When interstitial Fe in HfSiO4 (space group I41/amd) is calculated with r2SCAN meta-GGA (remark: a lower state may be missing), the N_unpaired (q = +2) is 4, the N_unpaired (q = +1) is 3, the N_unpaired (q = 0) is 2, the N_unpaired (q = -1) is 1, the N_unpaired (q = -2) is 0.0 and the on-site magnetic moment of Fe in the +2 charge state, integrated over the PAW sphere is 3.55 μB.
We ran r²SCAN+rVV10 on Ti at the As position in α-As2Te3 (Wyckoff position 4i, 6-fold coordinated by Te, average bond length 2.87 Å) and found that its N_unpaired (q = +1) is 0.0, its N_unpaired (q = 0) is 1 and its on-site magnetic moment of Ti in the 0 charge state, integrated over the PAW sphere is 0.78 μB.
When Ti at the Ga position in tetragonal ordered Ga0.5Al0.5Sb (space group P-4m2) (chemically ordered alloy) is calculated with r²SCAN+rVV10 (remark: the spin is unsure), the N_unpaired (q = +1) is 0.0, the N_unpaired (q = 0) is 1, the N_unpaired (q = -1) is 2, the on-site magnetic moment of Ti in the 0 charge state, integrated over the PAW sphere is 0.92 μB and the on-site magnetic moment of Ti in the -1 charge state, integrated over the PAW sphere is 1.48 μB.
We ran r2SCAN meta-GGA on Y on Si's site in α-Si3N4 (space group P31c) (on the 6c site with 4 N neighbours at a mean 1.74 Å) (remark: the spin is unsure) and found that its N_unpaired (q = -3) is 0.0.
When Li at the B position in cubic BAs is calculated with r2SCAN meta-GGA, the N_unpaired (q = 0) is 0.0, the N_unpaired (q = -1) is 1, the N_unpaired (q = -2) is 0.0 and the on-site magnetic moment of Li in the -1 charge state, integrated over the PAW sphere is 0.05 μB.
When Sc at the Mg position in tetragonal ordered Mg0.5Zn0.5Se (space group P-4m2) (chemically ordered alloy) is calculated with r²SCAN+rVV10, the N_unpaired (q = +1) is 0.0 and the N_unpaired (q = 0) is 1.
We ran r²SCAN+rVV10 on vanadium at the Ga position in zinc-blende GaSb and found that its N_unpaired (q = 0) is 2, its N_unpaired (q = -1) is 3, its on-site magnetic moment of V in the 0 charge state, integrated over the PAW sphere is 2.14 μB and its on-site magnetic moment of V in the -1 charge state, integrated over the PAW sphere is 2.42 μB.
When a Ru interstitial defect in zinc-blende ZnS (space group F-43m) is calculated with r2SCAN meta-GGA (remark: the spin is unsure; a lower state may be missing), the N_unpaired (q = +2) is 0.0, the N_unpaired (q = +1) is 1, the N_unpaired (q = 0) is 2, the N_unpaired (q = -1) is 1, the N_unpaired (q = -2) is 0.0 and the on-site magnetic moment of Ru in the +1 charge state, integrated over the PAW sphere is 0.84 μB.
When Mg at the C position in orthorhombic Si2CN4 (space group Aea2) is calculated with r2SCAN meta-GGA, the N_unpaired (q = +3) is 1, the N_unpaired (q = +2) is 0.0, the N_unpaired (q = +1) is 1, the N_unpaired (q = 0) is 0.0, the N_unpaired (q = -1) is 1 and the N_unpaired (q = -2) is 0.0.
When As at the O position in cubic SrTiO3 (space group Pm-3m) is calculated with r2SCAN meta-GGA, the N_unpaired (q = +7) is 0.0, the N_unpaired (q = +6) is 1, the N_unpaired (q = +5) is 0.0, the N_unpaired (q = +3) is 0.0, the N_unpaired (q = +1) is 0.0 and the N_unpaired (q = -1) is 0.0.
We ran r2SCAN meta-GGA on Sc at the Hf position in ordered Hf0.5Zr0.5O2 (space group P21) (chemically ordered alloy) and found that its N_unpaired (q = +1) is 0.0, its N_unpaired (q = 0) is 1 and its N_unpaired (q = -1) is 0.0.
We ran r²SCAN+rVV10 on Pt at the Mo position in rhombohedral MoS2 (remark: the spin is unsure) and found that its N_unpaired (q = +1) is 1, its N_unpaired (q = -1) is 1, its N_unpaired (q = -2) is 0.0, its on-site magnetic moment of Pt in the +1 charge state, integrated over the PAW sphere is 0.06 μB and its on-site magnetic moment of Pt in the -1 charge state, integrated over the PAW sphere is 0.06 μB.
When Ni at the Ge position in tetragonal ordered Ge0.25Si0.75 (space group P-4m2) (chemically ordered alloy) is calculated with r2SCAN meta-GGA, the N_unpaired (q = +1) is 1 and the on-site magnetic moment of Ni in the +1 charge state, integrated over the PAW sphere is 0.27 μB.
When Cd on Hf's site in 1T-HfS2 (space group P-3m1) is calculated with r²SCAN+rVV10, the N_unpaired (q = 0) is 0.0, the N_unpaired (q = -1) is 1 and the N_unpaired (q = -2) is 0.0.
When Mn at the Pb position in rock-salt PbSe (space group Fm-3m) is calculated with r²SCAN+rVV10, the N_unpaired (q = 0) is 5 and the on-site magnetic moment of Mn in the 0 charge state, integrated over the PAW sphere is 4.46 μB.
We ran r2SCAN meta-GGA on interstitial Au in alpha-Ga2O3 (space group R-3c) (remark: the spin is unsure; a lower state may be missing; the guest may have taken a host atom's site) and found that its N_unpaired (q = +5) is 0.0, its N_unpaired (q = +4) is 1, its N_unpaired (q = +2) is 1, its on-site magnetic moment of Au in the +4 charge state, integrated over the PAW sphere is 0.39 μB and its on-site magnetic moment of Au in the +2 charge state, integrated over the PAW sphere is 0.55 μB.
When vanadium at the Cd position in zinc-blende CdS is calculated with r2SCAN meta-GGA, the N_unpaired (q = +2) is 1, the N_unpaired (q = +1) is 2, the N_unpaired (q = 0) is 3, the on-site magnetic moment of V in the +2 charge state, integrated over the PAW sphere is 1.10 μB, the on-site magnetic moment of V in the +1 charge state, integrated over the PAW sphere is 1.85 μB and the on-site magnetic moment of V in the 0 charge state, integrated over the PAW sphere is 2.46 μB.
We ran r²SCAN+rVV10 on a C interstitial defect in rhombohedral Bi3SbTe6 (space group R-3m) (chemically ordered alloy) (remark: the spin is unsure; a lower state may be missing) and found that its N_unpaired (q = +4) is 0.0, its N_unpaired (q = +1) is 1, its N_unpaired (q = -2) is 0.0 and its on-site magnetic moment of C in the +1 charge state, integrated over the PAW sphere is 0.35 μB.
We ran r2SCAN meta-GGA on Pd at the Zr position in tetragonal ZrSiO4 (space group I41/amd) (remark: the spin is unsure) and found that its N_unpaired (q = 0) is 0.0, its N_unpaired (q = -1) is 1, its N_unpaired (q = -2) is 2, its N_unpaired (q = -3) is 1, its on-site magnetic moment of Pd in the -1 charge state, integrated over the PAW sphere is 0.64 μB and its on-site magnetic moment of Pd in the -2 charge state, integrated over the PAW sphere is 1.49 μB.
We ran r2SCAN meta-GGA on a Mn interstitial defect in cubic ordered Ga0.75Al0.25P (space group P-43m) (chemically ordered alloy) (remark: a lower state may be missing) and found that its N_unpaired (q = +2) is 5, its N_unpaired (q = +1) is 4, its N_unpaired (q = 0) is 3, its on-site magnetic moment of Mn in the +2 charge state, integrated over the PAW sphere is 3.97 μB, its on-site magnetic moment of Mn in the +1 charge state, integrated over the PAW sphere is 3.51 μB and its on-site magnetic moment of Mn in the 0 charge state, integrated over the PAW sphere is 3.18 μB.
We ran r2SCAN meta-GGA on Mn at the Zr position in rhombohedral ordered PbZr0.5Ti0.5O3 (space group R3m) and found that its N_unpaired (q = +3) is 0.0, its N_unpaired (q = +2) is 1, its N_unpaired (q = 0) is 3, its N_unpaired (q = -1) is 4, its N_unpaired (q = -2) is 5 and its on-site magnetic moment of Mn in the +2 charge state, integrated over the PAW sphere is 1.41 μB.
We ran r²SCAN+rVV10 on Pb at the Al position in tetragonal ordered AlSb0.5As0.5 (space group P-4m2) (chemically ordered alloy) and found that its N_unpaired (q = +1) is 0.0, its N_unpaired (q = 0) is 1 and its on-site magnetic moment of Pb in the 0 charge state, integrated over the PAW sphere is 0.08 μB.
We ran r2SCAN meta-GGA on Mn on Ga's site in luzonite Ga3AlAs4 (space group P-43m) (an ordered alloy) and found that its N_unpaired (q = 0) is 4, its N_unpaired (q = -1) is 5, its on-site magnetic moment of Mn in the 0 charge state, integrated over the PAW sphere is 3.95 μB and its on-site magnetic moment of Mn in the -1 charge state, integrated over the PAW sphere is 4.24 μB.
We ran r2SCAN meta-GGA on Ba on Al's site in YAl3N4 (space group Cm) (an ordered alloy, on the 2a site with 4 N neighbours at a mean 1.96 Å) and found that its N_unpaired (q = 0) is 1 and its N_unpaired (q = -1) is 0.0.